When tetragonal AuNi$_2$Pt$_3$ (P4/mmm, No. 123) (at 7.5 GPa) is calculated with DFT-HSE06, the theoretical bandgap is 0.00 eV.
We ran DFT-PBEsol on hexagonal ordered W$_{0.75}$Mo$_{0.25}$N (P$\bar{6}$m2, No. 187) (remark: without LO-TO splitting) and found that its maximum zone-center phonon frequency (no LO-TO splitting) is 586 cm-1.